compound & system & functional & remark & C_Q (e²qQ/h) of ¹⁷O [MHz] & quadrupolar asymmetry parameter η$_Q$ \\
\hline
low-density amorphous InGaZnO$_4$ (4.75 g/cm³) & O atom (bonded to 1 In, 1 Ga and 1 Zn; 2.51 Å from the defect) at interstitial H (charge +1; as a hydroxyl; nearest metals Ga at 2.6 Å, In at 2.8 Å, Ga at 2.9 Å, Zn at 3.0 Å and Zn at 3.4 Å) & DFT (r2SCAN) & such values missed their lab check; a learned potential made the glass & 3.77 & 0.74 \\